r2SCAN gives monoclinic AgVOF4 [P21/c] an elastic constant (C11) of 46.7 GPa, an elastic constant (C12) of 24.8 GPa, an elastic constant (C13) of 15.6 GPa, an elastic constant (C22) of 45.8 GPa, an elastic constant (C23) of 19.4 GPa and an elastic constant (C33) of 43.7 GPa.

r2SCAN gives K2BaOsO5 [Immm] an electron mass (along b) of 0.69 m_e, an electron mass (along a) of 1.8 m_e and an electron mass (along c) of 3.4 m_e.